PBEsol predicts that VW [Cmme] (remark: without LO-TO splitting) has a top optical phonon of 283 cm⁻¹.